Simulation summary

hydroxylated (101) face of α-cristobalite SiO2 with 4.9 OH nm⁻² present as single silanols, band of the skeletal bend at Mo bonded to three N and O (mixed with the Mo-N stretch of N bonded to C and Mo; skeletal bend at C bonded to three C and N; the higher in wavenumber of 2 such; one mode per cell) at the reacting site after the step O-H* + Mo(NtBu)2(NMe2)2 → O-Mo(NtBu)2(NMe2)* + HNMe2, A_cell = 1.6 nm² by DFT-PBEsol (remark: not checked against measurements; the product may have lower forms; rough, from few k-points) -> infrared intensity (per cell, summed over both in-plane directions) 89 km/mol